1. Mo at the Σ5 (310)[001] symmetric tilt grain boundary of Cu (fcc), substituting for Cu, 1.24 solute atoms per nm²: LDA + Landauer transport (remark: the same calculation in r2SCAN missed its lab check on pure metals' clean boundaries; what a magnetic solute adds depends strongly on the functional; the functionals differ on the solute's moment; may not be converged; its magnetic state is unsure) RA of the spin-up channel alone 0.829 fΩ m², spin-down specific resistance 0.829 fΩ m²